Calculated properties

At the HSE06 level, Ca3AsN (Pnma) shows a theoretical band gap of 1.70 eV.